| Crystal | Symmetry | Case | Method | Remark | Result |
|---|---|---|---|---|---|
| 2H-WSe2 | P63/mmc | Cl on Se's site next to a vacancy of Se | HSE06 | - | transition level ε(+/0) measured from the VBM 0.61 eV; transition level ε(+/0) measured down from the CBM 0.83 eV; transition level ε(0/−) measured from the VBM 1.21 eV; transition level ε(0/−) measured down from the CBM 0.24 eV |
| Sr6Y2Al4O15 | C2 | Sr on Y's site, in the growth that favours it most | r2SCAN with HSE06 band edges | further charges may be stable | formation energy (charge +1, Fermi level at VBM) 1.14 eV; formation energy (charge 0, Fermi level at VBM) 1.55 eV; formation energy (charge -1, Fermi level at VBM) 2.87 eV |
| CrZrTe4 | P2/m | - | r2SCAN+rVV10 | - | single-layer thickness (outermost atoms, center to center) 3.60 angstrom; center-to-center distance between adjacent layers in the bulk 6.57 angstrom; shortest interlayer contact 3.87 angstrom |
| (111)-oriented iron trialuminide surface | P4₂/mnm | terminated by half a plane of Al over Al | r²SCAN | - | surface energy γ 1.9 J m-2 |
| (121)-oriented Sr₃MgGe₂ surface | Ibam | terminated by Sr over Sr and SrMg | r²SCAN | - | bulk CBM minus lowest unoccupied surface-state energy 0.22 eV; tensile surface stress τ averaged over in-plane directions 0.9 N/m |
| (310)-oriented Bi₁₂SnO₂₀ surface | I23 | terminated by Bi (out of Bi₂O₄) over half a plane of O, O, 2 O, half a plane of O, BiO₄ (out of Bi₂O₄) and Bi₂O | r²SCAN | - | surface energy γ 0.6 J m-2 |
| CrP | Pnma | neutral P vacancy, P-rich | r²SCAN | - | ΔEf without atomic relaxation 2.91 eV; change in net magnetic moment 0.4 μB |
| MgZn₂O₃ | Imm2 | Oᵢ defect | r2SCAN with HSE06 band edges | - | no. of unpaired e⁻ (charge 0) 0.00; no. of unpaired e⁻ (charge -1) 1 |